DFT (PBEsol) run on calcium wolframate (CaWO4) (P2/c, No. 13), (010) surface, film thickness 17.3 Å finished: E_vac − E_CBM = 3.67 eV
r2SCAN+rVV10 run on H2SSeY2 (11-20) surface (P-3m1, No. 164), film thickness 3.8 Å finished: E_vac − E_CBM = 4.18 eV
HSE06+D3 run on InClBr2 (P1), sheet, 2 layers finished: E_vac − E_CBM = 4.00 eV
r2SCAN+D3(BJ) run on NbO4Rh (001) surface (P2/c, No. 13), film thickness 10.2 Å finished: E_vac − E_CBM = 5.53 eV
vdW-DF2 run on AuBaSbTe3 (010) surface (P2_1/m, No. 11), film thickness 8.9 Å finished: E_vac − E_CBM = 3.92 eV
DFT-LDA run on Br2ClRb (010) surface (Cm, No. 8), film thickness 5.1 Å finished: E_vac − E_CBM = 4.43 eV
HSE06 hybrid DFT run on BiCaI6K (11-20) surface (P312, No. 149), film thickness 7.9 Å finished: E_vac − E_CBM = 3.83 eV
HSE12 run on F6MgMn2 (0001) surface (R-3, No. 148), film thickness 15.2 Å (remark: doubtful: the cell's symmetry or starting geometry may have kept it from a lower structure) finished: E_vac − E_CBM = 3.62 eV
r2SCAN+D3(BJ)-ATM run on KLiS (11-20) surface (P6_3/mmc, No. 194), film thickness 10.4 Å finished: E_vac − E_CBM = 1.51 eV
DFT (PBEsol) run on Ag2HgS3SnTe (010) surface (Cm, No. 8), film thickness 12.3 Å finished: E_vac − E_CBM = 5.08 eV
DFT (PBEsol) run on AgBHg2Se4 (100) surface (I-4, No. 82), film thickness 11.5 Å finished: E_vac − E_CBM = 4.95 eV
HSE06 hybrid DFT run on AsGa3NP (010) surface (Imm2, No. 44), film thickness 5.5 Å finished: E_vac − E_CBM = 4.42 eV